Computed values

When La$_3$PdIn$_{11}$ [P4/mmm] is calculated with DFT (r2SCAN), the number of 5d electrons per lanthanum atom in filled states is 2.5, the E$_F$-referenced center of mass of the occupied La 5d partial DOS is -2.20 eV, the number of 4f electrons per lanthanum atom in filled states is 0.1, the E$_F$-referenced center of mass of the occupied La 4f partial DOS is -1.17 eV, the number of 4d electrons per palladium atom in filled states is 9.3 and the E$_F$-referenced center of mass of the occupied Pd 4d partial DOS is -3.55 eV.